orthorhombic Pca2₁ HfO2, (111) film, biaxial strain ε = -2%, uniform switching, tetragonal pathway
functional: DFT-LDA
remark: not checked against measurements
switching barrier Eb: 67.0 meV per formula unit
spontaneous polarization Ps (half the switched charge along c): 60.7 μC cm⁻²